Computed values

Q: What does DFT-r2SCAN give for the (10-10) surface of Pt2Si in P-62m (22.5 Å film)?
A: The ⟨dNN⟩ is 2.401 angstrom, the film thickness t from the outermost nuclear positions is 20.89 angstrom and the minimum nearest-neighbour distance is 2.299 angstrom.

Task: estimate the DFT-r2SCAN result for the (110) surface of Mg3La in Fm-3m (5.3 Å film).
Answer: calculated electronic band gap 0.00 eV
Experimentally, bulk Mg3La (Fm-3m) has a band gap of 0 eV (a metal, no gap).

Q: What does r2SCAN+D3(BJ) give for Sn3S2Se4 in C2/m?
A: The average spacing between adjacent layers is 6.166 angstrom.

Task: estimate the MS2 result for tin replacing germanium in WGeSi in I4mm (1 in 9) (remark: doubtful: it includes the strain energy of another functional's geometry).
Answer: substitution energy E_sub 1.12 eV

Q: What does DFT-PBE give for the (10-10) surface of Zn2SSe in P63mc (3.4 Å film)?
A: The conduction band minimum below the vacuum level is 3.54 eV.

Task: estimate the DFT-PBEsol result for GeSc2SeTeS2 in Imm2.
Answer: V/N 22.6 Å³/atom

Q: What does WC give for the (100) surface of BaMgSi in P4/nmm (9.2 Å film)?
A: The work function is 2.52 eV.

Task: estimate the DFT-PBE result for ordered Nb3Al0.5In0.5 in Pm-3.
Answer: V/N 18.2 Å³/atom

Task: estimate the PET-MAD-S 1.6 (machine-learned potential) result for CsKPtC2 in P3m1.
Answer: V/N 26.5 Å³/atom

Task: estimate the DFT-PBEsol result for a neutral missing gallium atom (site 2 of 3) in ordered Ga0.5Al0.5N in Cm (36-atom cell, from the pure elements).
Answer: formation energy 7.65 eV

Task: estimate the DFT-PBE result for the (001) surface of ReSTe in F-43m (15.1 Å film) (remark: doubtful: it includes the strain energy of another functional's geometry).
Answer: specific surface energy 0.45 J m⁻²

Task: estimate the LDA (VWN) result for a 2D slab of 1T-titanium(IV) selenide (2 layers).
Answer: electronic DOS in a window of about ±0.2 eV centered on the Fermi energy 0.298 states/eV per atom

Q: What does DFT-r2SCAN give for a neutral Ge-on-Si antisite (site 2 of 4) in Pt8Ge3Si5 in Pm (32-atom cell)?
A: The average outward breathing displacement of the defect's nearest neighbours is 0.051 angstrom and the displacement d_max of the most displaced host atom is 0.102 angstrom.

Q: What does DFT (LDA) give for a thin (010)-oriented layer of CaZrSi2 (about 8 Å thick (on the ordered crystal's own axes))?
A: The work function is 3.82 eV.

Q: What does DFT-PBEsol give for N substituting for O in Ba2LaTaO6 in R-3 (8.33% N)?
A: The total magnetic moment per cell is 0.998 μB and the largest on-site spin moment is 0.499 μB.

Q: What does PBE+D3 give for a neutral germanium interstitial in LaAl2Ge2 in P-3m1 (under -1.5% of biaxial strain in the (0001) plane, 45-atom cell, from the pure elements) (remark: doubtful: it includes the strain energy of another functional's geometry)?
A: The formation energy is 1.60 eV.

Q: What does DFT-PBEsol give for a neutral missing oxygen atom (next to 1 Ge) in MgGeFe4O8 in F-43m (28-atom cell)?
A: The displacement d_max of the most displaced host atom is 0.178 angstrom.

Task: estimate the DFT (LDA) result for the (010) surface of CoCuGeSi in Pmn21 (11.3 Å film) (remark: doubtful: it includes the strain energy of another functional's geometry).
Answer: specific surface energy 1.92 J m⁻²

Q: What does vdW-DF2 give for the (11-20) surface of LiNiO6I in P312 (5.0 Å film) (remark: doubtful: it includes the strain energy of another functional's geometry)?
A: The specific surface energy is 1.16 J m⁻².

Task: estimate the PBE+D3(BJ) result for a sheet of WSeTe in R3m (2 layers).
Answer: cleavage energy Ecl 0.66 J m⁻²

Task: estimate the WC result for the (10-10) surface of 2H-carborundum (10.7 Å film, hydrogen-capped) (remark: doubtful: it includes the strain energy of another functional's geometry).
Answer: E_surf with the bulk solid and H2 molecules as reference states 0.022 J m⁻²

Task: estimate the r2SCAN+rVV10 result for In6Ga2PAs7 in Pm.
Answer: calculated largest energy gap near the Fermi level 0.272 eV and calculated HOMO-LUMO gap 0.272 eV

Task: estimate the DFT-PBEsol result for the (0001) surface of ScZn3 in P63/mmc (6.5 Å film).
Answer: calculated electronic band gap 0.00 eV

Task: estimate the PBE+D3(BJ) result for a 2D slab of β-zirconium nitride iodide (2 layers).
Answer: cleavage energy Ecl 0.35 J m⁻²

Task: estimate the DFT (LDA) result for the (010) surface of Ge2N2O in Cmc21 (5.8 Å film).
Answer: calculated Eg (direct) 1.522 eV

Task: estimate the PBE+D3(BJ) result for K4Sb3 in Cmcm.
Answer: V/N 38.9 Å³/atom

Task: estimate the DFT-PBEsol result for a neutral missing gallium atom in corundum-type gallia (40-atom cell, O-rich).
Answer: formation energy 4.51 eV

Task: estimate the vdW-DF-C09 result for the (010) surface of PtPdGeSi in Pmc21 (12.2 Å film).
Answer: electronic DOS in a window of about ±0.2 eV centered on the Fermi energy 0.383 states/eV per atom

Task: estimate the EAM (force field) result for W2Mo5 in C2/m.
Answer: wavenumber of the lowest-lying optical phonon at the Brillouin zone centre (negative if imaginary) 98.97 cm⁻¹

Task: estimate the DFT-PBE result for nitrogen replacing oxygen in Cd2ZrO4 in I41/amd (1 in 16).
Answer: lattice parameter a 6.607 angstrom, c lattice constant 9.379 angstrom, ⟨dNN⟩ at the dopant site 2.097 angstrom and ΔV/V (per-atom volumes) 0.313 %

Task: estimate the DFT-PBEsol result for the (111) surface of FeCo3 in Pm-3m (4.0 Å film).
Answer: magnetic moment per atom 1.89 μB per atom

Task: estimate the PBE+rVV10L result for the (110) surface of AuIn in P4/mmm (13.4 Å film).
Answer: electronic DOS in a window of about ±0.2 eV centered on the Fermi energy 0.357 states/eV per atom